Calculated properties

Calculations on VInF6 (No. 225) (fixed LuVF6 cell) with PBEsol yield a net magnetic moment of 0.2 μB per atom.
With PBEsol+SOC, we obtain for MnZn3O4 (No. 47) a net magnetic moment of 0.0 μB per atom.
Calculations on double perovskite CoFeLa2O6 (No. 148) (-2.25% axial strain along [0001] at fixed cross-section) with B3PW91 yield a net magnetic moment of 0.5 μB per atom.
Calculations on NiCo2Fe (No. 119) with HISS (remark: doubtful: the run may have ended in a false, metastable or unconverged electronic or spin state) yield a net magnetic moment of 1.8 μB per atom.
With PBEsol, we obtain for Co9AgSn2 (P-3m1) a net magnetic moment of 1.0 μB per atom.
Calculations on matlockite-type gadolinium oxychloride (under uniaxial strain of +3% in the [001] direction) with HSE06 yield a net magnetic moment of 2.3 μB per atom.
With r2SCAN, we obtain for Co2Cu2Ni (P1) a net magnetic moment of 0.9 μB per atom.
With BEEF-vdW, we obtain for AuRuF6 (No. 163) a net magnetic moment of 0.4 μB per atom.